| Crystal | Symmetry | Case | Method | Remark | Result |
|---|---|---|---|---|---|
| tetragonal Nb₈Rh | I4/mmm, No. 139 | - | PBEsol+DMFT | - | max. long-lived d moment (PM state) 0.079 Bohr magnetons; maximum equal-time d-shell moment 1.742 Bohr magnetons; quasiparticle mass enhancement 1.107 |
| tetragonal CuFe₂Zr₃ | P4/mmm, No. 123 | - | PBEsol+DMFT | - | max. long-lived d moment (PM state) 0.338 Bohr magnetons; maximum equal-time d-shell moment 1.718 Bohr magnetons; quasiparticle mass enhancement 1.281 |
| hexagonal SRO | P6₃mc, No. 186 | at a pressure of 5 GPa | PBEsol+DMFT | - | max. long-lived d moment (PM state) 0.693 Bohr magnetons; maximum equal-time d-shell moment 1.637 Bohr magnetons; quasiparticle mass enhancement 1.814 |
| cubic BiPd₂Y | Pm3̄m, No. 221 | - | PBEsol+DMFT | - | max. long-lived d moment (PM state) 0.013 Bohr magnetons; maximum equal-time d-shell moment 0.695 Bohr magnetons; quasiparticle mass enhancement 1.008 |
| Mn4Co2GaSi | P-4m2 | - | PBEsol+DMFT | - | max. long-lived d moment (PM state) 2.718 Bohr magnetons; maximum equal-time d-shell moment 3.068 Bohr magnetons |
| orthorhombic Mg₂NbSb₃ | Cmcm, No. 63 | - | PBEsol+DMFT | - | max. long-lived d moment (PM state) 0.197 Bohr magnetons; maximum equal-time d-shell moment 1.802 Bohr magnetons; quasiparticle mass enhancement 1.096 |
| YNbN2 | P63/mmc | - | PBEsol+DMFT | - | max. long-lived d moment (PM state) 0.025 Bohr magnetons; maximum equal-time d-shell moment 1.580 Bohr magnetons |
| monoclinic MnSe₄Si | C2/m, No. 12 | (100)-plane biaxial strain: +0.5% | PBEsol+DMFT | - | max. long-lived d moment (PM state) 3.142 Bohr magnetons; maximum equal-time d-shell moment 3.379 Bohr magnetons |
| tetragonal Ga₅Mn₂ | P4/mbm, No. 127 | (001)-plane biaxial strain: -4.5% | PBEsol+DMFT | - | max. long-lived d moment (PM state) 1.851 Bohr magnetons; maximum equal-time d-shell moment 2.561 Bohr magnetons |
| monoclinic Nb₂O₆Sc | P2₁/c, No. 14 | - | PBEsol+DMFT | - | max. long-lived d moment (PM state) 0.204 Bohr magnetons; maximum equal-time d-shell moment 1.408 Bohr magnetons; quasiparticle mass enhancement 1.230 |
| trigonal Ni₂Si₆Ti | P3̄m1, No. 164 | (0001)-plane biaxial strain: -3% | PBEsol+DMFT | - | max. long-lived d moment (PM state) 0.159 Bohr magnetons; maximum equal-time d-shell moment 1.652 Bohr magnetons; quasiparticle mass enhancement 1.095 |
| VCo5Ga6 | Immm | +2% biaxial strain in the (010) plane | PBEsol+DMFT | - | max. long-lived d moment (PM state) 1.866 Bohr magnetons; maximum equal-time d-shell moment 2.514 Bohr magnetons |
| cubic CoV | Pm3̄m, No. 221 | ε = +3% along [111], all other strain components zero | PBEsol+DMFT | - | max. long-lived d moment (PM state) 0.793 Bohr magnetons; maximum equal-time d-shell moment 1.981 Bohr magnetons; quasiparticle mass enhancement 2.165 |
| AlB2-type vanadium diboride | - | - | PBEsol+DMFT | - | max. long-lived d moment (PM state) 0.139 Bohr magnetons; maximum equal-time d-shell moment 1.762 Bohr magnetons; quasiparticle mass enhancement 1.189 |
| tetragonal CrHg₃ | I4/mmm, No. 139 | - | PBEsol+DMFT | not the ground state | max. long-lived d moment (PM state) 4.411 Bohr magnetons; maximum equal-time d-shell moment 4.477 Bohr magnetons |
| Mn3P | Cmcm | -0.8% uniaxial strain along [010] | PBEsol+DMFT | - | max. long-lived d moment (PM state) 1.760 Bohr magnetons; maximum equal-time d-shell moment 2.556 Bohr magnetons; quasiparticle mass enhancement 3.798 |
| cubic C₆CdN₆Ni | Fm3̄m, No. 225 | - | PBEsol+DMFT | - | max. long-lived d moment (PM state) 0.025 Bohr magnetons; maximum equal-time d-shell moment 1.072 Bohr magnetons |
| orthorhombic CMoNTi₃ | Amm2, No. 38 | - | PBEsol+DMFT | - | max. long-lived d moment (PM state) 0.121 Bohr magnetons; maximum equal-time d-shell moment 1.756 Bohr magnetons; quasiparticle mass enhancement 1.170 |
| orthorhombic BaCuF₂O₂Sr | Cmcm, No. 63 | - | PBEsol+DMFT | - | max. long-lived d moment (PM state) 0.075 Bohr magnetons; maximum equal-time d-shell moment 0.682 Bohr magnetons; quasiparticle mass enhancement 1.242 |
| tetragonal Al₃Cr₄ | I4/mmm, No. 139 | - | PBEsol+DMFT | - | max. long-lived d moment (PM state) 0.657 Bohr magnetons; maximum equal-time d-shell moment 2.153 Bohr magnetons; quasiparticle mass enhancement 1.581 |
| tetragonal Al₂CrMnPt₄ | P4/mmm, No. 123 | - | PBEsol+DMFT | not the ground state | max. long-lived d moment (PM state) 3.817 Bohr magnetons; maximum equal-time d-shell moment 3.985 Bohr magnetons |
| TiS | P-6m2 | - | PBEsol+DMFT | - | max. long-lived d moment (PM state) 0.046 Bohr magnetons; maximum equal-time d-shell moment 1.580 Bohr magnetons; quasiparticle mass enhancement 1.193 |
| Ti2MnIn | P4/mmm | - | PBEsol+DMFT | - | max. long-lived d moment (PM state) 0.107 Bohr magnetons; maximum equal-time d-shell moment 1.843 Bohr magnetons; quasiparticle mass enhancement 1.224 |
| tetragonal Ba₃O₆V₂ | I4/mmm, No. 139 | - | PBEsol+DMFT | - | max. long-lived d moment (PM state) 1.814 Bohr magnetons; maximum equal-time d-shell moment 2.119 Bohr magnetons |